We ran DFT (PBE) on titanium bismuth iron oxide (TiBiFe₂O₆) (R3, no. 146) and found that its DOS within ~0.2 eV of EF is 0.710 states/eV per atom and its highest spin moment of any atom is 3.772 μ_B. We ran DFT (PBE) on ZrTaSiGe (Pmm2, no. 25) (at p = 16 GPa) and found that its DOS within ~0.2 eV of EF is 0.421 states/eV per atom.